When F substituting for O neighboring Mg substituting for Si in alpha-quartz silica (q = 0, S = 1/2, approximately C1 symmetry) is calculated with DD-PBE0 on HSE06 geometries (remark: HSE06, which gave the structure, may spread the hole too far), the net spin magnetization summed over all F sites is 0.00 electrons, the net spin magnetization summed over all Mg sites is 0.00 electrons, the net spin magnetization summed over all O sites is 1.01 electrons and the net spin magnetization summed over all Si sites is -0.01 electrons.